Calculated properties

Within r2SCAN+rVV10, In3AsSe3 in Cm is found to have a formation energy of -0.56 eV atom⁻¹.
Ba2SiTe2S2 in P2_1/m was studied in r2SCAN+rVV10, where its formation energy equals -1.63 eV atom⁻¹.